[DD-PBE0 on HSE06 geometries] 4H-SiC (P63mc), Au on Si's site, 4H polytype, charge +1, spin 1, on the hexagonal site of Si, about Cs symmetry, nucleus: C with 3 Si at 1.87 to 1.90 Å and 1 Au at 2.09 Å, 3.45 Å from the atom with the most spin, mean of 2 alike (remark: the ground state is unsure): isotropic ¹³C hyperfine coupling a = 4.51 MHz, axial ¹³C hyperfine coupling b (A∥ = a + 2b) = 6.65 MHz, net spin on the atom (in its Voronoi cell) = 0.155 electrons
[HSE] C (Fd-3m), Mg on C's site next to Si on C's site, charge +1, spin 1/2, about Cs symmetry, nucleus: C with 3 C at 1.52 to 1.54 Å and 1 Si at 1.82 Å, 3.0 Å from the atom with the most spin, mean of 2 alike (remark: probably depends on the cell's size): isotropic ¹³C hyperfine coupling a = 2.39 MHz, axial ¹³C hyperfine coupling b (A∥ = a + 2b) = 2.77 MHz, net spin on the atom (in its Voronoi cell) = 0.020 electrons, net p spin on the atom (in its PAW sphere) = 0.014 electrons